First-principles data

- wurtzite gallium monophosphide in No. 186: vdW-DF-C09 K0 79 GPa; vs measured: GaP (cubic, F-43m): bulk modulus 89 GPa
- MgPb₂SSe₂ in No. 164: r2SCANh calculated energy gap 1.31 eV
- Al₃GaS₆ in No. 146, +0.75% uniaxial strain along [0001]: PBE energy relative to the unstrained structure 0.461 meV per atom, stress along the uniaxial loading direction (positive for tension) 1.104 GPa
- MoSiC₂ in No. 156: LDA (remark: without LO-TO splitting) maximum zone-center phonon frequency (no LO-TO splitting) 790 cm⁻¹
- Zn₂NBr, sheet, -1% biaxial strain in its plane: LDA lowest zone-centre optic mode frequency (negative when imaginary) 74.46 cm⁻¹
- ditungsten nitride (W₂N) in No. 141: PBE+rVV10L density of electronic states g(E) within roughly 0.2 eV on either side of the Fermi level 0.567 states/eV per atom
- SnSi₂ in No. 139, -2.25% biaxial strain in the (110) plane: PBEsol ε⊥ (normal to the (110) plane) 0.729 %
- copper aluminium ditelluride (CuAlTe₂) in No. 166: PBE density of electronic states g(E) within roughly 0.2 eV on either side of the Fermi level 0.469 states/eV per atom, mean carrier speed at the Fermi energy 5.458 10⁵ m/s, polycrystalline shear modulus in the Voigt-Reuss-Hill approximation 27.34 GPa, E_Hill 71.54 GPa, isotropic Poisson ratio (VRH) 0.308, polycrystalline longitudinal sound velocity 3.989 km s⁻¹
- ZnCdFe4O8 in F-43m: PBEsol (remark: not the ground state) density of electronic states g(E) within roughly 0.4 eV on either side of the Fermi level 0.923 states/eV per atom, spin polarisation in the vicinity of the Fermi level -10.11 %, maximum spin magnetic moment on a single atom 3.502 μB
- NbTaN2 in P-3m1: PET-OMat-S (machine-learned potential) (remark: without LO-TO splitting) maximum zone-center phonon frequency (no LO-TO splitting) 519 cm⁻¹
- TiSiC₂ in No. 186: LDA electron band mass 0.35 m_0
- MgZnO₂ in No. 65, +1.6% biaxial strain in the (001) plane: PET-OMAD-S (machine-learned potential) lowest zone-centre optic mode frequency (negative when imaginary) 72.34 cm⁻¹
- SnGeTi₄O₁₂ in No. 5: LDA (remark: doubtful) directionally averaged hole effective mass (harmonic mean) 3.015 m_0
- Sr₂ZrHfO₆ in No. 124: MACE-MPA-0+D3(BJ) (machine-learned potential) maximum phonon frequency at Γ (simulation cell) 796.6 cm⁻¹, ΔE relative to the I4/m configuration 0.380 meV per atom
- Ti₂NbVN₄ in No. 160, +3% biaxial strain in the (10-10) plane, other dimensions held: MACE-MPA-0 (machine-learned potential) energy relative to the unstrained structure 29.02 meV per atom, average in-plane stress (σxx + σyy)/2 (tensile > 0) 15.08 GPa
- Ta₂NbN₃ in No. 44, Imm2 order with 50% unlike pairs: PBE average volume per atom 10.9 Å³/atom